Calculated properties

compound, space group, system, functional, remark, result, measured
(112̄0)-oriented HfWC surface, No. 156, 6.2 Å slab, DFT-PBEsol, -, average nearest-neighbor distance ⟨dNN⟩ 2.088 Å; height difference between the highest and lowest nuclei in the film 4.720 Å; shortest nearest-neighbor distance 1.991 Å, -
tetragonal rutile SnO₂, -, "indium-on-tin substitution, 1/8 substitution", DFT-PBEsol, -, unit-cell parameter a 4.802 Å; lattice parameter c 3.227 Å; mean distance between the dopant and its 6 nearest neighbours 2.142 Å; per-atom volume change ΔV/V0 1.556 %, -
InAl₂N₃, No. 156, "neutral oxygen in an interstitial position, 36-atom simulation cell, with respect to the elemental phases", DFT-PBE, doubtful: it includes the strain energy of another functional's geometry, E_form 0.70 eV, -
BiSbSeTe₂, No. 160, -, MACE-MPA-0+D3(BJ) (machine-learned potential), -, Hill-averaged shear modulus GH 18.37 GPa; isotropic Young's modulus in the Voigt–Reuss–Hill (VRH) scheme 47.04 GPa; second-order elastic constant C11 69.43 GPa; second-order elastic constant C12 22.14 GPa; second-order elastic constant C13 26.35 GPa; second-order elastic constant C33 41.31 GPa, -
CuCrS₂, No. 160, -, PET-OMat-S (machine-learned potential), -, ΔHf -0.53 eV per atom, -
2H-MoSe₂, No. 194, "indium-on-molybdenum substitution, 1/8 substitution", DFT (LDA), -, computed maximum gap around the Fermi energy 0.362 eV; computed HOMO-LUMO gap 0.000 eV, undoped MoSe2 (P63/mmc): band gap 1.1 eV (indirect)
(112̄0)-oriented anti-NiAs-type NbN surface, -, 4.4 Å slab, DFT-PBE, -, DOS within ~0.2 eV of EF 0.767 states/eV per atom, -
(010)-oriented Ge₂Sb₂Se₅ surface, No. 8, 11.2 Å slab, DFT-PBE, -, ionization energy 4.29 eV, -